First-principles data

Calculations on Ru12Al2Ga (space group No. 87) with PET-OMat-S (machine-learned potential) yield a formation energy of -0.04 eV/atom. Calculations on CdHg6SeTe4S2 (space group No. 8) with LDA (remark: doubtful: it includes the strain energy of another functional's geometry) yield a formation energy of -0.21 eV/atom. Calculations on YZnNiGe2 (space group No. 119) with LDA (remark: doubtful: it includes the strain energy of another functional's geometry) yield a formation energy of -0.62 eV/atom. With rev-vdW-DF2, we obtain for magnesium wolframate (MgWO4) (space group No. 15) a formation energy of -2.56 eV/atom. In the lab, MgWO4 (P2/c) shows a formation enthalpy of -1515.1 kJ/mol (298 K). Calculations on CdZn2Se2Te (space group No. 156) with rev-vdW-DF2 (remark: doubtful: it includes the strain energy of another functional's geometry) yield a formation energy of -0.55 eV/atom. With PBEsol, we obtain for Zr8Ir5RhCo2 (space group No. 8) a formation energy of -0.72 eV/atom. Calculations on Ir3CuZn4 (space group No. 139) with rev-vdW-DF2 (remark: doubtful: it includes the strain energy of another functional's geometry) yield a formation energy of -0.10 eV/atom. With HSE06, we obtain for Pb4SnSSe4 (space group No. 87) a formation energy of -0.55 eV/atom. Calculations on Fe3Sn (space group No. 194) with MACE-MPA-0 (machine-learned potential) yield a formation energy of 0.07 eV/atom. Calculations on AlSiO3 (space group No. 162) with PBEsol yield a formation energy of -2.77 eV/atom. With PET-OMat-S (machine-learned potential), we obtain for CrIr (space group No. 187) a formation energy of -0.14 eV/atom. Calculations on NbRh8 (space group No. 139) with SevenNet-l3i5 (machine-learned potential) yield a formation energy of -0.22 eV/atom.